DFT results

Within rev-vdW-DF2, the reaction Ru(EtCp)(dmpd)* → Ru(cyclo[C(CH2CH3)CCHCHCH])(dmpd)* + H* on Ru(10-15) precovered with 1.2 (EtCp) per nm² (1.69 nm² cell, dmpd: 2,4-dimethylpentadienyl) is found to have a length of the breaking C-H bond in the transition state of 1.52 Å, an absolute value of the transition-state imaginary frequency, frozen slab of 749 cm⁻¹, a net atomic Bader charges summed over the adsorbate in the transition state of -0.61 e and a ZPE correction to the forward barrier of -0.23 eV.
Within rev-vdW-DF2, CH₃CH₂C(a) → CH₃CHC(a) + H(a) on the Ir(100) facet is found to have a length of the breaking C-H bond in the transition state of 1.53 Å, an absolute value of the transition-state imaginary frequency, frozen slab of 727 cm⁻¹, a net atomic Bader charges summed over the adsorbate in the transition state of -0.27 e and a ZPE correction to the forward barrier of -0.15 eV.